Calculated properties

HfZr2Pt4Sb4 [I-42m, tetragonal] by HSE06 → computed maximum gap around the Fermi energy 1.270 eV, computed energy gap between occupied and unoccupied states 1.270 eV
(110) Ta2VMo3 surface [P4/mmm, tetragonal], 8.9 Å film by HSE06 → DOS within ~0.2 eV of E_F 0.684 states/eV per atom
Ti12AgZn3 [P4/mmm, tetragonal], V_Ti^0 (site 4 of 5), 32-atom cell, from the pure elements by r2SCAN → energy of formation 2.10 eV
(010) Cd3Hg2Se2Te3 surface [Cm, monoclinic], 9.0 Å film by HSE06 → VBM depth below vacuum 5.78 eV